First-principles data

MoReS2Se2 (space group P1, triclinic), neutral Va(Se) (site 4 of 4), 24-atom cell, chemical potentials of the pure elements
functional: PBE+D3(BJ)
remark: doubtful: the cells may differ in a second way, such as a distortion that only some of them made, so their differences needn't come from the stated change
defect formation energy: 1.59 eV

cubic RbCdF3 (space group Pm-3m), neutral Cd vacancy, 40-atom cell, from the pure elements
functional: SevenNet-0 (machine-learned potential)
defect formation energy: 6.01 eV